Calculated properties

We ran r2SCAN+rVV10 on K6MnSe4 (space group P63mc) and found that its modulus of rigidity (G) is 11 GPa and its Young modulus is 28 GPa.
When monoclinic K2C2O4·H2O (space group C2/c) is calculated with DFT (r2SCAN), the modulus of rigidity (G) is 11 GPa and the Young modulus is 30 GPa.
We ran an optimally tuned hybrid with spin-orbit coupling on tetragonal SbB4As3O16 (space group I-4) and found that its calculated band gap is 7.30 eV.
When a monoclinic Si3SbAs2(20-1) slab (space group C2/m) is calculated with r2SCAN+D4, the surface formation energy is 0.11 J/m².
When the (110) surface of Mo3Ni20B6 (space group Fm-3m) (no spin) is calculated with DFT-PBEsol, the work function φ is 4.98 eV.
When triclinic BaSr2(O2)3 (space group P-1) is calculated with DFT (r2SCAN), the density ρ is 5.00 g/cm³, the energy relative to competing phases is 10 meV atom⁻¹ and the cohesion energy is 4.60 eV/atom.
We ran DFT (r2SCAN) on an orthorhombic VMo2Si6(103) slab (space group Immm) and found that its surface formation energy is 2.48 J/m².
We ran DFT (r2SCAN) on orthorhombic SrNb2O4 (space group Pmm2) and found that its modulus of rigidity (G) is 80 GPa and its Young modulus is 206 GPa.
When Ce6UO12 (space group R-3) is calculated with DFT (r2SCAN) (remark: the magnetic order is undecided), the largest site-resolved magnetic moment is 0.94 μ_B, the μ_0M is 0.23 T, the Fermi-level spin polarization magnitude is 100 % and the energy change from FM to the most stable non-FM ordering is 2 meV per magnetic atom.
We ran r2SCAN+rVV10 on monoclinic SiSe (space group C2/m) and found that its V/N is 26.2 A^3/atom.
When tetragonal YZrAs (space group P4/nmm) is calculated with DFT (r2SCAN), the formation enthalpy is -1.14 eV/atom.
We ran DFT (r2SCAN) on a monoclinic Er2Zr3Sn4(100) slab (space group P21/c) and found that its adsorption energy E_ads of F at the r2SCAN level is -2.93 eV.